| crystal | space group | system | method | remark | result |
|---|---|---|---|---|---|
| 1T-cobalt diselenide | - | two-dimensional crystal, 1L | TM | doubtful: it includes the strain energy of another functional's geometry | formation energy -0.26 eV per atom |
| Hf2ZrC2N (11-20) surface | P3m1 | 8.1 Å thick film | HSE06 | doubtful: it includes the strain energy of another functional's geometry | surface energy 3.57 J/m² |
| RbNaO (100) surface | P4/nmm | 4.0 Å thick film | PET-MAD-S 1.6 (machine-learned potential) | - | surface energy 0.22 J/m² |
| Sr2FeO3Cl | P4/nmm | N_O (next to 1 Fe), 8.33% N doping | r²SCAN | - | density of states within about 0.4 eV of the Fermi level 0.136 states/eV per atom; spin polarisation near the Fermi level 18.74 %; net spin moment of the cell 18.73 μB; largest spin moment on one atom 3.982 μB |
| CaZrMn4Si4 | P4/mmm | - | PBEsol | - | density of states within about 0.4 eV of the Fermi level 0.601 states/eV per atom; spin polarisation near the Fermi level 3.52 %; largest spin moment on one atom 1.883 μB |
| La2GaAl2Si3 | Pm | - | r²SCAN | - | theoretical band gap 0.00 eV |
| Ba2As (100) surface | I4/mmm | 7.4 Å thick film | r²SCAN | - | work function 2.44 eV |
| ordered SrCuSc0.25Al0.75N | I4mm | - | SOGGA11 | - | density of states within about 0.4 eV of the Fermi level 0.276 states/eV per atom |